Simulation summary

1. BiHf2As (space group #160): r²SCAN electron occupation of the 5d subshell per hafnium atom 3.2, DOS-weighted average of E − EF over occupied Hf 5d states -3.02 eV, electron occupation of the 6s subshell per bismuth atom 1.6, DOS-weighted average of E − EF over occupied Bi 6s states -11.62 eV, electron occupation of the 6p subshell per bismuth atom 3.6, DOS-weighted average of E − EF over occupied Bi 6p states -3.23 eV
2. Sc2W2Si2C (space group C2/m): r²SCAN electron occupation of the 3d subshell per scandium atom 1.8, DOS-weighted average of E − EF over occupied Sc 3d states -2.34 eV, electron occupation of the 5d subshell per tungsten atom 5.1, DOS-weighted average of E − EF over occupied W 5d states -3.13 eV, electron occupation of the 3p subshell per silicon atom 3.1, DOS-weighted average of E − EF over occupied Si 3p states -3.69 eV
3. Ga3Zn4PdCa2 (space group #115): r²SCAN electron occupation of the 4p subshell per gallium atom 3.3, DOS-weighted average of E − EF over occupied Ga 4p states -2.52 eV
4. ZnFeCaP (space group #129): r²SCAN electron occupation of the 3d subshell per iron atom 6.9, DOS-weighted average of E − EF over occupied Fe 3d states -2.84 eV, electron occupation of the 3d subshell per zinc atom 10, DOS-weighted average of E − EF over occupied Zn 3d states -7.45 eV, electron occupation of the 3p subshell per phosphorus atom 4.3, DOS-weighted average of E − EF over occupied P 3p states -4.20 eV
5. CsNa2AgCl4 (space group Cmcm): r2SCAN+rVV10 electron occupation of the 5p subshell per cesium atom 6.0, occupied Cs 5p band center relative to the valence band maximum -6.83 eV, electron occupation of the 4d subshell per silver atom 9.9, occupied Ag 4d band center relative to the valence band maximum -1.75 eV, electron occupation of the 3p subshell per chlorine atom 5.7, occupied Cl 3p band center relative to the valence band maximum -1.84 eV
6. CrBi12O20 (space group #197): r2SCAN+U electron occupation of the 2p subshell per oxygen atom 5.0, occupied O 2p band center relative to the valence band maximum -3.62 eV
7. Sn2InY5 (space group #140): r²SCAN electron occupation of the 5s subshell per tin atom 1.3, DOS-weighted average of E − EF over occupied Sn 5s states -7.61 eV, electron occupation of the 5p subshell per tin atom 3.1, DOS-weighted average of E − EF over occupied Sn 5p states -2.25 eV
8. PuGd6O12 (space group #148): r2SCAN+U electron occupation of the 5f subshell per plutonium atom 4.7, occupied Pu 5f band center relative to the valence band maximum -1.94 eV, electron occupation of the 2p subshell per oxygen atom 4.8, occupied O 2p band center relative to the valence band maximum -2.07 eV
9. BaHgGeS4 (space group Ama2): r2SCAN+rVV10 electron occupation of the 5p subshell per barium atom 6.0, occupied Ba 5p band center relative to the valence band maximum -11.84 eV, electron occupation of the 5d subshell per mercury atom 9.9, occupied Hg 5d band center relative to the valence band maximum -6.09 eV, electron occupation of the 4s subshell per germanium atom 1.2, occupied Ge 4s band center relative to the valence band maximum -9.99 eV
10. Ga5RuY (space group #123): r²SCAN electron occupation of the 4d subshell per yttrium atom 2.4, DOS-weighted average of E − EF over occupied Y 4d states -2.76 eV, electron occupation of the 4d subshell per ruthenium atom 7.5, DOS-weighted average of E − EF over occupied Ru 4d states -2.44 eV, electron occupation of the 4s subshell per gallium atom 1.1, DOS-weighted average of E − EF over occupied Ga 4s states -6.48 eV
11. CoLaGe (space group #62): r²SCAN electron occupation of the 5d subshell per lanthanum atom 2.4, DOS-weighted average of E − EF over occupied La 5d states -2.39 eV, electron occupation of the 4f subshell per lanthanum atom 0.2, DOS-weighted average of E − EF over occupied La 4f states -1.56 eV, electron occupation of the 3d subshell per cobalt atom 7.8, DOS-weighted average of E − EF over occupied Co 3d states -1.99 eV
12. GaYF6 (space group #12): r2SCAN+rVV10 electron occupation of the 4d subshell per yttrium atom 0.9, occupied Y 4d band center relative to the valence band maximum -2.30 eV, electron occupation of the 4s subshell per gallium atom 0.4, occupied Ga 4s band center relative to the valence band maximum -4.98 eV, electron occupation of the 4p subshell per gallium atom 0.5, occupied Ga 4p band center relative to the valence band maximum -3.08 eV
13. LiCm2RuO6 (space group #14): r²SCAN electron occupation of the 2p subshell per oxygen atom 4.8, occupied O 2p band center relative to the valence band maximum -2.92 eV
14. V3Ti3Fe2Li4O16 (space group #1): r2SCAN+U electron occupation of the 2p subshell per oxygen atom 5.0, occupied O 2p band center relative to the valence band maximum -4.17 eV
15. Y3LuO6 (space group #5): r²SCAN electron occupation of the 5d subshell per lutetium atom 1.2, occupied Lu 5d band center relative to the valence band maximum -2.13 eV, electron occupation of the 4f subshell per lutetium atom 14, occupied Lu 4f band center relative to the valence band maximum -1.38 eV, electron occupation of the 4d subshell per yttrium atom 1.2, occupied Y 4d band center relative to the valence band maximum -2.13 eV
16. PtPd5Y2 (space group #55): r²SCAN electron occupation of the 4d subshell per yttrium atom 2.0, DOS-weighted average of E − EF over occupied Y 4d states -2.85 eV, electron occupation of the 4d subshell per palladium atom 9.3, DOS-weighted average of E − EF over occupied Pd 4d states -2.55 eV, electron occupation of the 5d subshell per platinum atom 9.1, DOS-weighted average of E − EF over occupied Pt 5d states -2.72 eV
17. AlLa5Ge2 (space group #140): r²SCAN electron occupation of the 4s subshell per germanium atom 1.3, DOS-weighted average of E − EF over occupied Ge 4s states -8.04 eV, electron occupation of the 4p subshell per germanium atom 2.8, DOS-weighted average of E − EF over occupied Ge 4p states -1.99 eV
18. HgCaBaSb2 (space group #36): r2SCAN+rVV10 electron occupation of the 5p subshell per antimony atom 4.7, occupied Sb 5p band center relative to the valence band maximum -1.99 eV
19. Cu4Tb3Ge4 (space group #71): r²SCAN electron occupation of the 5d subshell per terbium atom 2.3, DOS-weighted average of E − EF over occupied Tb 5d states -2.73 eV, electron occupation of the 3d subshell per copper atom 9.7, DOS-weighted average of E − EF over occupied Cu 3d states -3.27 eV, electron occupation of the 4s subshell per germanium atom 1.4, DOS-weighted average of E − EF over occupied Ge 4s states -8.94 eV
20. Ni4LaGe2 (space group #140): r²SCAN electron occupation of the 5d subshell per lanthanum atom 2.4, DOS-weighted average of E − EF over occupied La 5d states -2.93 eV, electron occupation of the 4f subshell per lanthanum atom 0.3, DOS-weighted average of E − EF over occupied La 4f states -1.90 eV, electron occupation of the 3d subshell per nickel atom 8.9, DOS-weighted average of E − EF over occupied Ni 3d states -1.93 eV
21. C16H11NO3 (space group #2): r2SCAN+rVV10 electron occupation of the 2p subshell per carbon atom 2.7, occupied C 2p band center relative to the valence band maximum -4.92 eV, electron occupation of the 1s subshell per hydrogen atom 0.7, occupied H 1s band center relative to the valence band maximum -5.94 eV, electron occupation of the 2p subshell per oxygen atom 4.5, occupied O 2p band center relative to the valence band maximum -3.85 eV
22. Rh2MnNa3S6 (space group #12): r²SCAN electron occupation of the 3d subshell per manganese atom 5.2, occupied Mn 3d band center relative to the valence band maximum -3.43 eV, electron occupation of the 4d subshell per rhodium atom 7.8, occupied Rh 4d band center relative to the valence band maximum -2.75 eV, electron occupation of the 3p subshell per sulfur atom 4.8, occupied S 3p band center relative to the valence band maximum -3.47 eV
23. In2Ir2Mg (space group #71): r²SCAN electron occupation of the 5d subshell per iridium atom 8.3, DOS-weighted average of E − EF over occupied Ir 5d states -2.39 eV, electron occupation of the 5s subshell per indium atom 1.2, DOS-weighted average of E − EF over occupied In 5s states -6.15 eV, electron occupation of the 5p subshell per indium atom 2.2, DOS-weighted average of E − EF over occupied In 5p states -3.68 eV
24. K3AgMn2Br8 (space group P-3m1): r2SCAN+U+rVV10 electron occupation of the 4p subshell per bromine atom 5.7, occupied Br 4p band center relative to the valence band maximum -2.12 eV
25. C24H20O10S2 (space group #2): r2SCAN+rVV10 electron occupation of the 3p subshell per sulfur atom 1.5, occupied S 3p band center relative to the valence band maximum -6.68 eV
26. Mg2BaP2 (space group #70): r2SCAN+rVV10 electron occupation of the 5p subshell per barium atom 6.0, occupied Ba 5p band center relative to the valence band maximum -13.27 eV, electron occupation of the 3p subshell per phosphorus atom 5.0, occupied P 3p band center relative to the valence band maximum -1.67 eV
27. Sc8CN3 (space group #166): r²SCAN electron occupation of the 3d subshell per scandium atom 1.7, DOS-weighted average of E − EF over occupied Sc 3d states -2.12 eV, electron occupation of the 2p subshell per carbon atom 3.5, DOS-weighted average of E − EF over occupied C 2p states -2.69 eV, electron occupation of the 2p subshell per nitrogen atom 4.2, DOS-weighted average of E − EF over occupied N 2p states -4.30 eV
28. ZrCo5Zn7 (space group Imm2): r²SCAN electron occupation of the 4d subshell per zirconium atom 3.5, DOS-weighted average of E − EF over occupied Zr 4d states -2.31 eV, electron occupation of the 3d subshell per cobalt atom 7.9, DOS-weighted average of E − EF over occupied Co 3d states -2.54 eV, electron occupation of the 3d subshell per zinc atom 10, DOS-weighted average of E − EF over occupied Zn 3d states -7.54 eV
29. SnTiLi4O6 (space group #5): r²SCAN electron occupation of the 3d subshell per titanium atom 2.0, occupied Ti 3d band center relative to the valence band maximum -2.76 eV, electron occupation of the 5s subshell per tin atom 0.6, occupied Sn 5s band center relative to the valence band maximum -5.89 eV, electron occupation of the 5p subshell per tin atom 0.9, occupied Sn 5p band center relative to the valence band maximum -3.57 eV
30. Sn6AsSe3S2 (space group C2/m): r2SCAN+rVV10 electron occupation of the 5s subshell per tin atom 1.8, DOS-weighted average of E − EF over occupied Sn 5s states -6.09 eV, electron occupation of the 5p subshell per tin atom 1.8, electron occupation of the 4s subshell per arsenic atom 1.6, DOS-weighted average of E − EF over occupied As 4s states -10.88 eV, electron occupation of the 4p subshell per arsenic atom 3.7
31. LiSr2InB4O10 (space group P21/c): r²SCAN electron occupation of the 5s subshell per indium atom 0.5, occupied In 5s band center relative to the valence band maximum -5.75 eV, electron occupation of the 5p subshell per indium atom 0.8, occupied In 5p band center relative to the valence band maximum -4.20 eV, electron occupation of the 2p subshell per boron atom 1.1, occupied B 2p band center relative to the valence band maximum -4.47 eV
32. potassium europium double molybdate (KEuMo2O8) (space group #2): r²SCAN electron occupation of the 4d subshell per molybdenum atom 3.4, occupied Mo 4d band center relative to the valence band maximum -3.73 eV, electron occupation of the 2p subshell per oxygen atom 4.7, occupied O 2p band center relative to the valence band maximum -2.04 eV